According to DD-RSH-CAM, Ba on In's site in InAlP2 (space group P-4m2) has a shortest Ba–P bond length, q = +1 of 2.90 Å, a magnitude of the Ba displacement from its lattice site for defect charge +1 of 0.91 Å, a shortest Ba–P bond length, q = 0 of 2.87 Å, a magnitude of the Ba displacement from its lattice site for defect charge 0 of 0.70 Å, a shortest Ba–P bond length, q = -1 of 2.89 Å and a magnitude of the Ba displacement from its lattice site for defect charge -1 of 0.35 Å.